Calculated properties

With r2SCAN+rVV10, we obtain for a Ta atom (bonded to 5 F, and to 3 O of the surface) of intact adsorbed TaF5 on amorphous Al2O3 with a surface OH density of 7.2 nm⁻² (0.90 nm⁻² coverage) (remark: one small patch, and a learned potential made the glass; the surface is metastable, as it has a lower form; a bond of the surface opens) a length of the shortest tantalum–fluorine bond of 1.87 Å, a max. Ta-F bond distance of 2.15 Å, a shortest Ta–O bond length to the surface of 2.21 Å, a longest adsorbate–surface Ta–O bond of 2.67 Å and a vertical position with respect to the top non-H surface atom prior to adsorption of 0.4 Å.